Compound & Case & Functional & Remark & Nearest-neighbour distance d_NN of Ar (neighbour: Dy), charge +2 [Å] & Nearest-neighbour distance d_NN of Ar (neighbour: Dy), charge +1 [Å] \\
\hline
bixbyite Dy2O3 & Ar(i) & r2SCAN meta-GGA & the guest may have taken a host atom's site; this charge state isn't settled & 2.57 & 2.52 \\